First-principles data

crystal	space group	theory	result
Al$_3$Ga$_5$N$_4$P$_4$	No. 1	hybrid DFT (HSE06)	mean shortest distance from Al to any other atom 1.922 angstrom
Hf8AlGa3S2	P1	DFT (r2SCAN)	mean shortest distance from Al to any other atom 2.468 angstrom
Ca$_4$AlGa$_3$As$_4$O$_4$	No. 8	hybrid DFT (HSE06)	mean shortest distance from Al to any other atom 1.751 angstrom; mean shortest distance from Ga to any other atom 1.866 angstrom